DFT results

r2SCAN meta-GGA run on amorphous Ga-Zn oxide (Ga:Zn = 5:1), Ga atom (bonded to 5 O; 3.82 Å from the defect) at interstitial H (charge -1; as a hydroxyl; nearest metals Ga at 2.4 Å, Ga at 2.4 Å, Zn at 2.9 Å, Ga at 2.9 Å and Ga at 3.3 Å) (remark: not checked against measurements; a learned potential made the glass; metals trap two of the electrons, and in HSE06 such forms are almost never as stable as charge +1; without the cell's charged background, about 0.2 eV higher per unit of positive charge; with the core hole its sign may differ) finished: initial-state Ga 1s binding-energy shift (relative to its element's mean in the defect-free film) = -0.22 eV, initial-state Ga 1s binding-energy shift (relative to the same atom without the defect) = -0.06 eV
r2SCAN meta-GGA run on amorphous ternary oxide containing gallium and zinc in a mole ratio of 1 to 1, Ga atom (with a share of the trapped electrons; neighbours O at 1.82, 1.87 and 1.99 Å; nearest metal Zn at 2.62 Å; 1.5 Å from the defect) at an O vacancy holding one H (charge -1; as H on metal; the missing O was bonded to 1 Ga and 3 Zn; nearest metals Ga at 1.5 Å, Zn at 1.7 Å, Zn at 1.8 Å, Zn at 2.0 Å and Ga at 3.3 Å) (remark: not checked against measurements; a learned potential made the glass; metals trap two of the electrons, and in HSE06 such forms are almost never as stable as charge +1; without the cell's charged background, about 0.2 eV higher per unit of positive charge; with the core hole its sign may differ) finished: initial-state Ga 1s binding-energy shift (relative to its element's mean in the defect-free film) = 0.01 eV, initial-state Ga 1s binding-energy shift (relative to the same atom without the defect) = 0.22 eV
DFT-LDA run on polar orthorhombic (Pca21) ZrO2 with La on 6.25% of the cation sites and compensating vacancies on 1.56% of the O sites, (111) film at +2% biaxial strain, one quasi-random Zr30La2O63 cell, single domain, axis 1 the long one and 3 along the polarization as counted from fluorite (remark: not checked against measurements) finished: piezoelectric constant d33,f of a clamped film (along its normal) = -0.08 pm/V
r2SCAN meta-GGA run on tetragonal barium titanate, Mg_Ti (remark: the perfect host is probably unstable at 0 K) finished: Bader charge of the Mg atom (defect charge 0) = 1.75 e, Bader charge of the Mg atom (defect charge -2) = 1.76 e
harmonic transition-state theory on RPBE//rev-vdW-DF2 run on dissociation of adsorbed HCO into adsorbed CO and H on the Al/Rh-terminated RhAl(110) surface finished: log10 of the forward rate constant in s⁻¹ (200 °C) = 6.8, log10 of the forward rate constant in s⁻¹ (300 °C) = 8.0, log10 of the forward rate constant in s⁻¹ (400 °C) = 8.7, log10 of the backward rate constant in s⁻¹ (300 °C, per site at unit coverages) = -3.8
ωB97X-D3(BJ) run on gaseous AlCl3(C2H4), name: trichloro(ethylene)aluminium finished: Al-Cl distance (center to ligand) = 2.096 Å, Al-C distance (center to ligand) = 2.534 Å, smallest C2H4-Al-Cl angle = 96 degrees, largest C2H4-Al-Cl angle = 102 degrees, Cl-Al-Cl angle = 117 degrees
r²SCAN+rVV10 run on clean (110) surface of tungsten, ZrCl4 adsorbed on a full inhibitor layer of aniline (bound by aniline → C6H6N* + ½ H2; 2.0 per nm²), less one molecule per cell,, cell footprint 1.48 nm² finished: shortest distance from the molecule's Cl to the surface's W = 2.54 Å, shortest distance from the molecule's Zr to the surface's W = 2.73 Å, height of the precursor's Zr above the undisturbed layer's top heavy atom = 0.0 Å, net Bader charge of the adsorbed molecule = -0.93 e
r²SCAN+rVV10 run on pristine Cu(111) slab, band of the C-H stretch of CH bonded to two C (4 modes per cell) at the reacting site after the step aniline → NHPh* + H* (aniline dissociates at a bond to H), cell covering 0.9 square nanometres (remark: the product may have lower forms) finished: mean length of the stretching bonds = 1.086 Å, Cartesian force constant between the bond's two atoms (along the bond) = 32.1 eV/Å²
r²SCAN ΔSCF on r²SCAN+rVV10 geometries run on Si(100)-(2×1) with one OH and one H coadsorbed on each dimer in a non-alternating arrangement along the row, C atom (in C5H9N2, which has no bond to the surface; bonded to 3 H and N; C-N 1.46 Å) of reacted 1,3-dimethylimidazol-2-ylidene (turned into C5H9N2 (with H from the slab, with no bond to the surface)), surface coverage 0.85 nm⁻² (remark: not checked against measurements; other products may be lower) finished: core-level C 1s binding-energy shift (relative to C bonded to 3 H and N in gaseous IMe) = -0.31 eV, initial-state part of the C 1s shift (relative to C bonded to 3 H and N in gaseous IMe) = 1.13 eV, final-state (screening) part of the C 1s shift (relative to C bonded to 3 H and N in gaseous IMe) = -1.44 eV
transition-state theory on rev-vdW-DF2//r²SCAN+rVV10 run on amorphous Al₂O₃ film surface with an areal OH density of 7.2/nm², reaction O-[C10H23Si]* + MoCl5 → O-MoCl4* + [C10H23Si]Cl at a full inhibitor layer of (dimethylamino)dimethyl(octyl)silane (bound by SiMe2(nOct)(NMe2) + H* → SiC10H23* + C2H7N; 2.7 per nm²), less one molecule per cell,, 1.11 nm² slab cell, gas phase at 10 Pa (remark: not checked against measurements; an unconfirmed saddle; energies may be too low, as the slab itself rearranged; one patch of a glass that a learned potential made; the separated products may be too high; the slab has a lower form; with estimated vibrations) finished: log10 of the net rate per site in s⁻¹, ignoring competing reactions (250 °C) = -4.8, log10 of the net rate per site in s⁻¹, ignoring competing reactions (400 °C) = -4.1, log10 of the net rate per site in s⁻¹, ignoring competing reactions (550 °C) = -3.6
HSE06 hybrid DFT run on (221) twin boundary in the monoclinic phase of HfO₂ (remark: from thin grains and few k-points, so it can be tenths of an eV off; the two grains' band edges are offset, which narrows the gap) finished: computed band gap = 5.45 eV, highest occupied level relative to the bulk valence band maximum = -0.02 eV, lowest empty level relative to the bulk conduction band minimum = -0.07 eV
r²SCAN-D4//ωB97X-D3(BJ) run on gas-phase EI fragmentation SnHI₂ + e⁻ → [SnI₂]⁺ (rearrangement ion) + H + 2e⁻ (remark: not checked against measurements) finished: thermochemical threshold energy at 0 K = 9.94 eV
ωB97M-V//ωB97X-D3(BJ) run on the gas-phase dissociative ionization e⁻ + GaF2Cl → GaFCl⁺ + F + 2 e⁻ (remark: not checked against measurements) finished: thermochemical threshold energy at 0 K = 13.74 eV
HSE06 hybrid DFT run on hydrogen interstitial (H_i) in a-In-Ga-Zn-O with In:Ga:Zn = 1:1:4, number of atoms: 156, sample index: 5, Fermi level: CBM, reference: ½H₂ (remark: a learned potential made the glass; the activation energy is too high, to judge by measurements) finished: lowest formation energy plus long-range migration barrier (charge +1) = 0.48 eV
ωB97M(2)//PBE0-D3(BJ) run on gas-phase reaction CH3CH(CH3)OH → CH3CHCH2 + H2O (remark: not checked against measurements) finished: reaction enthalpy at 298 K = 57.7 kJ/mol
r²SCAN with HSE06 band edges run on GaAl7N8 (Cm), Bi on Ga's site, an ordered alloy, in the growth that favours it most, with chemical potentials relative to the elements of 0 eV for Bi and -0.27 eV for Ga (remark: an unsure finite-size correction; not checked against measurements) finished: formation energy with Fermi level at valence band top (charge +2) = 1.12 eV